Computed values

Within HSE, a film with its surfaces parallel to the (100) planes of RuCoNiAl intermetallic (ca. 7 Å thick, outermost aluminum exchanged for platinum) (remark: doubtful) is found to have an E_vac − E_F of 4.61 eV. Within HSE, the (010) surface of Rh3CuZn2 [Cmmm] (18.9 Å film) is found to have an E_vac − E_F of 4.86 eV. Within GGA-PBEsol, the (11-20) facet of lanthanum gallium germanide (LaGa2Ge2) [#164] (d_slab = 4.4 Å) is found to have an E_vac − E_F of 3.86 eV. The (110) facet of titanium tantalum niobium carbide (TiTa2NbC4) [#99] (d_slab = 11.0 Å) was studied in GGA-PBEsol, where its E_vac − E_F equals 3.70 eV.